| formula | symmetry | system | lab value | theory | remark | surface energy [J/m2] |
|---|---|---|---|---|---|---|
| hexagonal La2O2S | P-3m1 | (11-20) surface, 6.0 Å film | - | MACE-MPA-0+D3(BJ) (machine-learned potential) | - | 1.19 |
| zircon-type HfO4Si (110) surface | - | film 9.4 angstroms in thickness | - | DFT (PBE) | - | 1.18 |
| PtCu2 | I4/mmm | (100) surface, 4.1 Å film | - | MACE-MPA-0 (machine-learned potential) | doubtful: the cell's symmetry or starting geometry may have kept it from a lower structure | 1.63 |
| GeSi3W2 (110) surface | P4mm, no. 99 | film 9.2 angstroms in thickness | - | DFT (r2SCAN) | doubtful: it includes the strain energy of another functional's geometry | 2.24 |
| cubic AsB (110) surface | F-43m, no. 216 | film 16.9 angstroms in thickness | - | DFT (PBE) | doubtful: it includes the strain energy of another functional's geometry | 1.48 |
| face-centered cubic Au (111) surface | - | film 11.8 angstroms in thickness | Au (Fm-3m): mean surface energy 1.41 J/m² (at melting point, in vacuum, zero creep) | PBE+D4 | doubtful: it includes the strain energy of another functional's geometry | 1.29 |
| CoCu (11-20) surface | P-6m2, no. 187 | film 5.0 angstroms in thickness | - | DFT (PBE) | - | 1.93 |
| rutile-type O2Zr (100) surface | - | film 9.7 angstroms in thickness | O2Zr (monoclinic, P21/c): mean surface energy 3.4 J/m² (surface enthalpy, anhydrous surface, averaged over facets, calorimetry on nanoparticles) | SevenNet-0 (machine-learned potential) | - | 1.04 |
| Al2NP | P-4m2 | (100) surface, 12.4 Å film | - | PBEsol+D3 | doubtful: it includes the strain energy of another functional's geometry | 1.27 |
| CdSnSb2 | R3m | (11-20) surface, 9.3 Å film | - | DFT (PBE) | doubtful: it includes the strain energy of another functional's geometry | 0.30 |
| AuCuSb2 (10-10) surface | P-3m1, no. 164 | film 3.8 angstroms in thickness | - | PET-MAD-S 1.6 (machine-learned potential) | - | 0.32 |
| zinc-blende BP (110) surface | F-43m, no. 216 | film 9.6 angstroms in thickness | - | SCAN | doubtful: it includes the strain energy of another functional's geometry | 2.14 |